DFT results

| Crystal | Symmetry | System | Functional | Remark | Result |
|---|---|---|---|---|---|
| ordered In0.25Al0.75As | P-43m | copper on the indium site, atomically ordered alloy | r2SCAN | - | distance from the Cu atom to its nearest neighbour, As (charge -1) 2.41 Å; displacement of the Cu atom from the lattice site (charge -1) 0.01 Å; distance from the Cu atom to its nearest neighbour, As (charge -2) 2.39 Å; displacement of the Cu atom from the lattice site (charge -2) 0.00 Å |
| amorphous In-Ga-Zn oxide (In:Ga:Zn = 1:4:1) | - | O atom (of a hydroxyl; neighbours Ga at 1.87 Å (which has 5 O), Ga at 1.98 Å (5 O); H at 0.964 Å; 0.96 Å from the defect) at interstitial H (charge +1; as a hydroxyl; nearest metals Ga at 2.5 Å, Ga at 2.5 Å, Ga at 2.8 Å, Ga at 2.8 Å and In at 3.0 Å) | r2SCAN ΔSCF | a learned potential made the glass; without the cell's charged background, about 0.2 eV higher per unit of positive charge | core-level O 1s binding-energy shift (relative to its element's mean in the defect-free film) 1.43 eV |
| gaseous Fe(CO)4(NMe3)⁺ | - | doublet, cation of: tetracarbonyl(trimethylamine)iron | ωB97X-D3(BJ) | - | shortest Fe-C distance (center to ligand) 1.851 Å; longest Fe-C distance (center to ligand) 1.923 Å; Fe-N distance 2.083 Å; smallest C-Fe-C angle 87 degrees; largest C-Fe-C angle 165 degrees; smallest C-Fe-N angle 92 degrees |
| In-Ga-Zn oxide (amorphous, 3:1:2 metal atomic ratio) | - | O atom (bonded to 2 In and 1 Ga; to 2 In, 1 Ga and 1 Zn without the defect; 2.37 Å from the defect) at an O vacancy (charge +2; the missing O was bonded to 2 In and 1 Zn; nearest metals Zn at 2.2 Å, In at 2.3 Å, In at 2.4 Å, Zn at 2.7 Å and In at 3.0 Å) | r2SCAN | such values missed their lab check; a learned potential made the glass; includes a lasting rearrangement of the glass | quadrupole coupling C_Q of ¹⁷O 6.56 MHz; field-gradient asymmetry η 0.74 |